Simulation summary

In3PAsSb (space group P3m1) / PET-OMAD-S+D3(BJ) (machine-learned potential) / elastic stiffness c44: 18.65 GPa / Poisson's ratio from the Hill-averaged bulk and shear moduli: 0.327 / empirically estimated Vickers hardness: 3.276 GPa / polycrystalline longitudinal sound velocity: 3.888 km s⁻¹ / aggregate shear-wave velocity VS: 1.970 km s⁻¹ / θD^el: 215.7 K